First-principles data

According to HSE06@PBE, chernovite-(Y) (yttrium arsenate) has a theoretical min. direct gap of 6.013 eV.

At the HSE06 level, TaSbO5 (I4mm, no. 107) shows a theoretical min. direct gap of 3.789 eV.

At the HSE06 level, In3Ga2AlN6 (P3m1) shows a theoretical min. direct gap of 1.549 eV.

At the HSE06 level, Be2Cd2HgSe5 (P3m1) shows a theoretical min. direct gap of 0.906 eV.